Simulation summary

formula & space group & method & refractive index at 589 nm (along a) & refractive index at 589 nm (along b) & refractive index at 589 nm (along c) \\
\hline
Na4LiCoF8 & Cmmm & r2SCAN+U shifted to the HSE06 gap & 1.40 & 1.38 & 1.42 \\